When Ba2Sr2HfZr3O12 (P4mm, No. 99) is calculated with MACE-MPA-0+D3(BJ) (machine-learned potential), the volume is 14.7 Å³ per atom.
When a neutral Cu-on-Li antisite (site 2 of 2) in Li2CuMoWO8 (P1) (26-atom cell) is calculated with r2SCAN, the mean outward shift of the defect site's first shell of neighbours is -0.027 Å and the largest shift of a host atom is 0.083 Å.
We ran PBE+rVV10L on a (10-10)-oriented surface of In (P63/mmc, No. 194) (film thickness 8.6 Å) and found that its density of states within about 0.2 eV of the Fermi level is 0.512 states/eV per atom.
When the (100) surface of CaCO (I4mm) (9.0 Å film) is calculated with PBEsol, the calculated band gap is 0.00 eV.
We ran PBE on a (100)-oriented surface of Au2InSb (P21/m, No. 11) (film thickness 11.2 Å) and found that its mean distance to the nearest neighbour is 2.820 Å, its distance between the film's outermost nuclei is 9.364 Å and its shortest distance between two atoms is 2.733 Å.
When a neutral Nb-site vacancy in NbW3Mo3 (R3m, No. 160) (periodic cell with 28 atoms) is calculated with PBEsol, the mean outward shift of the defect site's first shell of neighbours is -0.027 Å and the largest shift of a host atom is 0.035 Å.
When CsLuS2 (R-3m) is calculated with HSE06, the calculated band gap is 2.94 eV.
When a S-on-As substitution (site 2 of 2) in In3NAs2 (P3m1, No. 156) (doped with 25% sulfur) is calculated with PBEsol+D3, the density of states within about 0.4 eV of the Fermi level is 0.217 states/eV per atom.
When Sr2TiPbO6 (P4mm) is calculated with SevenNet-0 (machine-learned potential), the volume is 14.5 Å³ per atom.
We ran r2SCAN on the (100) surface of Ca2SnO4 (Pbam) (8.6 Å film) (remark: doubtful: it includes the strain energy of another functional's geometry) and found that its surface energy is 1.81 J/m².
When Ge3Sb2Se2STe3 (Cm) is calculated with r2SCAN, the calculated band gap is 0.50 eV.
We ran optB88-vdW on Ti2CO2 (I-4m2, No. 119) and found that its mean electron effective mass is 0.72 electron masses.
We ran MACE-MPA-0 (machine-learned potential) on an Al-on-Ge substitution in ordered Ge1.5Si1.5N4 (R3, No. 146) (site fraction 1/6) and found that its substitution energy is -1.95 eV.
We ran PBE on CoPd (R-3m, No. 166) and found that its density of states within about 0.2 eV of the Fermi level is 1.172 states/eV per atom, its mean Fermi velocity is 3.371 10⁵ m/s, its spin polarisation near the Fermi level is -75.78 % and its largest spin moment on one atom is 2.024 μB. Measurements on CoPd (phase not stated) find an ordered moment of 2 μB (for Co, neutron diffraction).
We ran WC on an As-on-Si substitution (site 5 of 7) in Ta2W2GeSi7 (Cm, No. 8) (doped with 14.3% arsenic) and found that its density of states within about 0.4 eV of the Fermi level is 0.269 states/eV per atom.
When Ge3Si6C (Cm, No. 8) is calculated with PET-OMat-S (machine-learned potential), the formation energy is 0.19 eV per atom.